## monoclinic Na2Zn3O4 (#15)
r2SCAN results
E_form: -1.56 eV atom⁻¹

## tetragonal GaReO5 (#82)
r2SCAN results
average volume per atom: 13.4 Å³/atom

## orthorhombic NiGe(011) surface, slab: large
r2SCAN results
energy of hydrogen adsorption with the regularized-restored SCAN (r²SCAN) functional: -0.19 eV
energy of sulfur adsorption with the regularized-restored SCAN (r²SCAN) functional: -0.83 eV
r²SCAN adsorption energy difference ΔE_H* − ΔE_S*: 0.64 eV

## triclinic (As2H4)(H2S)6(As4S4)4 (#2)
DD-RSH-CAM with r2SCAN's spin-orbit coupling results
calculated band gap: 3.48 eV

## triclinic CH3NH3TlGe2Cl6 (#1)
r2SCAN+rVV10 results
average volume per atom: 18.5 Å³/atom

## orthorhombic BaLa9As8SeS (#47)
r2SCAN+rVV10 results
average volume per atom: 29.6 Å³/atom

## tetragonal Mn3TiN4 (#123)
r2SCAN, Reuss's bound at 300 K results
r2SCAN-calculated K_Reuss at 300 K: 184.4 GPa

## cubic CaPd3 (#221)
r2SCAN results
bulk elastic modulus: 111 GPa

## Mg8MoCd8Sn15As31Se (P1)
r2SCAN+rVV10 results
density: 5.06 g cm⁻³
ΔE vs. competing phases: 50 meV per atom
atomization energy per atom: 3.10 eV atom⁻¹

## monoclinic Na4P2Se6 (#14)
r2SCAN+rVV10 results
E_form: -0.82 eV atom⁻¹

## tetragonal LiAl5Te8(001) surface (#111)
r2SCAN results
remark: may be polar
surface energy: 0.34 J/m^2

## tetragonal BaMgPF (#129)
r2SCAN results
E_form: -2.31 eV atom⁻¹